According to r2SCAN meta-GGA, N occupying the oxygen site in underdense a-InGaZnO4 (ρ = 5.24 g cm⁻³) (charge -1, as a nitride ion, with N bonded to Zn at 1.94 Å, Zn at 1.96 Å, In at 2.15 Å, In at 2.16 Å) (remark: a learned potential made the glass) has a wavenumber of the highest harmonic normal mode of the defect in a frozen host of 636 1/cm and a net Bader charge of that nitrogen atom of -1.52 e.
At the r2SCAN meta-GGA level, interstitial F in a non-crystalline In-Ga-Zn mixed oxide (In:Ga:Zn = 2:3:1 by moles of metal) (charge -1, as a fluoride ion, with F bonded to In at 2.22 Å, In at 2.29 Å) (remark: a learned potential made the glass) shows a wavenumber of the highest harmonic normal mode of the defect in a frozen host of 322 1/cm and a net Bader charge of that fluorine atom of -0.82 e.
At the r2SCAN meta-GGA level, N on O's site in amorphous In-Ga-Zn oxide (In:Ga:Zn = 2:1:3) (charge -1, as a nitride ion, with N bonded to Ga at 1.86 Å, Zn at 1.93 Å, Ga at 1.98 Å, Zn at 2.15 Å) (remark: a learned potential made the glass) shows a wavenumber of the highest harmonic normal mode of the defect in a frozen host of 725 1/cm and a net Bader charge of that nitrogen atom of -1.55 e.
At the r2SCAN meta-GGA level, an H2O impurity (one molecule, intact or as two OH) in amorphous 10:1:1 In-Ga-Zn oxide (charge 0, as two hydroxyls, with O bonded to In at 2.18 Å, In at 2.29 Å, In at 2.45 Å, and O bonded to Zn at 2.07 Å, In at 2.29 Å, In at 2.44 Å) (remark: a learned potential made the glass) shows a wavenumber of the highest harmonic normal mode of the defect in a frozen host of 3675 1/cm and a mean Bader atomic charge QB of the specified O atoms of -1.27 e.
According to r2SCAN meta-GGA, one added water molecule (whole or as two hydroxyls) in amorphous Ga-Zn oxide (Ga:Zn = 5:1) (charge 0, as two hydroxyls, with O bonded to Ga at 1.90 Å, Ga at 1.93 Å, Zn at 2.18 Å, and O bonded to Ga at 1.89 Å) (remark: a learned potential made the glass) has a wavenumber of the highest harmonic normal mode of the defect in a frozen host of 3795 1/cm and a mean Bader atomic charge QB of the specified O atoms of -1.29 e.
At the r2SCAN meta-GGA level, F occupying the oxygen site in amorphous 1:4:1 In-Ga-Zn oxide (charge -1, as a fluoride ion, with two electrons trapped near it, with F bonded to Ga at 1.91 Å, In at 2.43 Å) (remark: a learned potential made the glass) shows a wavenumber of the highest harmonic normal mode of the defect in a frozen host of 399 1/cm and a net Bader charge of that fluorine atom of -0.81 e.
At the r2SCAN meta-GGA level, interstitial Cl in amorphous In-Zn oxide (In:Zn = 5:1) (charge -1, as a chloride ion, with Cl bonded to In at 2.55 Å, In at 2.89 Å) (remark: a learned potential made the glass) shows a wavenumber of the highest harmonic normal mode of the defect in a frozen host of 250 1/cm and a net Bader charge of that chlorine atom of -0.70 e.
According to r2SCAN meta-GGA, F occupying the oxygen site in amorphous 4:2:3 In-Ga-Zn oxide (charge +1, as a fluoride ion, with F bonded to Zn at 1.99 Å, In at 2.18 Å, In at 2.38 Å) (remark: a learned potential made the glass) has a wavenumber of the highest harmonic normal mode of the defect in a frozen host of 365 1/cm and a net Bader charge of that fluorine atom of -0.78 e.
According to r2SCAN meta-GGA, amorphous In2O3 after uptake of one water molecule (molecular, or dissociative to give two OH) (charge 0, as two hydroxyls, with O bonded to In at 2.14 Å, In at 2.20 Å, and O bonded to In at 2.15 Å, In at 2.22 Å, In at 2.23 Å) (remark: a learned potential made the glass) has a wavenumber of the highest harmonic normal mode of the defect in a frozen host of 3206 1/cm and a mean Bader atomic charge QB of the specified O atoms of -1.29 e.
According to r2SCAN meta-GGA, the F dopant at the O site of amorphous In-Zn-O with cation ratio In:Zn = 2:1 (charge +1, as a fluoride ion, with F bonded to In at 2.16 Å, In at 2.27 Å, In at 2.40 Å) (remark: a learned potential made the glass) has a wavenumber of the highest harmonic normal mode of the defect in a frozen host of 367 1/cm and a net Bader charge of that fluorine atom of -0.80 e.
According to r2SCAN meta-GGA, a-Ga2O3 with interstitial F (charge -1, as a fluoride ion, with F bonded to Ga at 2.07 Å, Ga at 2.18 Å) (remark: a learned potential made the glass) has a wavenumber of the highest harmonic normal mode of the defect in a frozen host of 335 1/cm and a net Bader charge of that fluorine atom of -0.82 e.
At the r2SCAN meta-GGA level, one added water molecule (whole or as two hydroxyls) in amorphous In-Zn oxide (In:Zn = 1:5) (charge 0, as two hydroxyls, with O bonded to Zn at 2.03 Å, Zn at 2.07 Å, In at 2.19 Å, and O bonded to Zn at 1.96 Å, Zn at 1.96 Å) (remark: a learned potential made the glass) shows a wavenumber of the highest harmonic normal mode of the defect in a frozen host of 3142 1/cm and a mean Bader atomic charge QB of the specified O atoms of -1.30 e.
According to r2SCAN meta-GGA, O interstitial in amorphous Ga-Zn-O (Ga:Zn = 1:5) (charge -2, as an oxide ion, with O bonded to Ga at 1.79 Å, Zn at 1.91 Å, Zn at 2.02 Å) (remark: a learned potential made the glass) has a wavenumber of the highest harmonic normal mode of the defect in a frozen host of 676 1/cm and a net Bader charge of that oxygen atom of -1.30 e.
According to r2SCAN meta-GGA, the F dopant at the O site of amorphous In-Ga-O with cation ratio In:Ga = 1:5 (charge +1, as a fluoride ion, with F bonded to Ga at 2.00 Å, Ga at 2.08 Å, In at 2.35 Å) (remark: a learned potential made the glass) has a wavenumber of the highest harmonic normal mode of the defect in a frozen host of 382 1/cm and a net Bader charge of that fluorine atom of -0.80 e.
According to r2SCAN meta-GGA, Cl occupying the oxygen site in amorphous 2:2:1 In-Ga-Zn oxide (charge -1, as a chloride ion, with two electrons trapped near it, with Cl bonded to Zn at 2.35 Å, In at 2.59 Å, In at 2.75 Å) (remark: a learned potential made the glass; in a larger cell the conduction band may take its electrons) has a wavenumber of the highest harmonic normal mode of the defect in a frozen host of 243 1/cm and a net Bader charge of that chlorine atom of -0.69 e.
According to r2SCAN meta-GGA, O interstitial in amorphous Ga-Zn-O (Ga:Zn = 2:1) (charge -2, as an oxide ion, with O bonded to Ga at 1.89 Å, Ga at 1.94 Å, Ga at 2.00 Å) (remark: a learned potential made the glass) has a wavenumber of the highest harmonic normal mode of the defect in a frozen host of 576 1/cm and a net Bader charge of that oxygen atom of -1.33 e.